amorphous InGaZnO<sub>4</sub> quenched at 3 K/ps, Zn atom (bonded to 4 O; 3.93 Å from the defect) at an O vacancy (charge +2; the missing O was bonded to 3 In; nearest metals In at 2.2 Å, In at 2.3 Å, In at 2.4 Å, Zn at 2.8 Å and Ga at 3.4 Å); r²SCAN (remark: such values missed their lab check; a learned potential made the glass; includes a lasting rearrangement of the glass); C_Q(⁶⁷Zn): 25.5 MHz; electric-field-gradient (EFG) asymmetry η: 0.47
amorphous In-Ga-Zn oxide (In:Ga:Zn = 1:3:6), Zn atom (bonded to 4 O; to 5 O without the defect; 3.78 Å from the defect) at an O vacancy holding one H (charge -1; as H on metal; the missing O was bonded to 2 Ga and 2 Zn; nearest metals Ga at 1.3 Å, Zn at 1.8 Å, Zn at 2.0 Å, Zn at 3.1 Å and Ga at 3.6 Å); LAK on r²SCAN geometries (remark: such values missed their lab check; a learned potential made the glass; metals trap two of the electrons, and in HSE06 such forms are almost never as stable as charge +1; includes a lasting rearrangement of the glass); C_Q(⁶⁷Zn): -13.7 MHz